Computed values

Crystal & Space group & Method & Result \\
\hline
hexagonal GdPtCu3Be & #187 & r2SCAN & G 33.8 GPa; Young's modulus 94 GPa \\
tetragonal K2Li2TiSe4 & #121 & HSEsol & computed smallest direct band-gap energy E_g,dir 3.44 eV; density 2.64 g/cm³; energy relative to the most stable decomposition products 30 meV per atom \\